Computed values

## hexagonal RbSe₂U (space group P6₃/mmc, No. 194)
r²SCAN+rVV10 results
net spin moment: 0.75 μB per atom

## cubic CNSc₆Zn₂ (space group Fm3̄m, No. 225)
r2SCAN results
net spin moment: 0.10 μB per atom

## tetragonal IrMnSi₂Y (space group I4̄m2, No. 119)
r2SCAN results
net spin moment: 0.00 μB per atom

## monoclinic CrO₇P₂Zn (space group P2₁/c, No. 14)
r²SCAN+U results
net spin moment: 0.00 μB per atom

## tetragonal Ca₂Ge₄Ni₃Pt (space group P4̄m2, No. 115)
r2SCAN results
net spin moment: 0.06 μB per atom

## monoclinic AsCCrNa₃O₇ (space group P2₁/m, No. 11)
r²SCAN+U results
net spin moment: 0.00 μB per atom

## triclinic CaCrO₇P₂ (space group P1̄, No. 2)
r²SCAN+U results
net spin moment: 0.00 μB per atom

## perovskite CuF₃K (space group I4/mcm, No. 140)
r²SCAN+U results
net spin moment: 0.00 μB per atom

## monoclinic Mn₄NiO₈ (space group C2/m, No. 12)
r²SCAN+U results
net spin moment: 0.92 μB per atom

## Y6CAs2 (space group P21/c)
r2SCAN results
net spin moment: 0.21 μB per atom

## tetragonal Bi₃Ca₂O₂Sc₄ (space group I4/mmm, No. 139)
r2SCAN results
net spin moment: 0.00 μB per atom

## tetragonal F₁₀K₄Mn₃ (space group I4/mmm, No. 139)
r²SCAN+U results
net spin moment: 0.00 μB per atom

## trigonal AgCl₆MgV (space group P3̄1c, No. 163)
r²SCAN+U results
net spin moment: 0.00 μB per atom

## rhombohedral F₁₂K₂NiRh₃ (space group R3̄m, No. 166)
r²SCAN+U results
net spin moment: 0.06 μB per atom

## rhombohedral Cl₆PuSr (space group R3̄, No. 148)
r²SCAN+rVV10 results
net spin moment: 0.50 μB per atom

## tetragonal AuPt₆V (space group P4/mmm, No. 123)
r2SCAN results
net spin moment: 0.00 μB per atom